First-principles data

Crystal & Symmetry & Method & Result \\
\hline
orthorhombic LaAg$_3$ & Cmcm, no. 63 & DFT (r2SCAN) & Ag–Ag nearest-neighbor distance 2.83 angstrom; nearest-neighbour La–Ag distance 3.10 angstrom \\
cubic Gd$_3$MgO & Pm$\bar{3}$m, no. 221 & DFT (r2SCAN) & nearest-neighbour Gd–O distance 2.44 angstrom; nearest-neighbour Gd–Mg distance 3.46 angstrom \\